InGaZnO4 (amorphous), Ga atom (bonded to 4 O; 3.95 Å from the defect) at an O vacancy (charge 0; the missing O was bonded to 2 In and 1 Ga; nearest metals Ga at 1.7 Å, In at 1.9 Å, In at 2.7 Å, In at 3.5 Å and In at 3.6 Å); HSE06 on r2SCAN geometries (remark: such values missed their lab check; a learned potential made the glass); ⁷¹Ga quadrupole coupling constant (C_Q): -12.7 MHz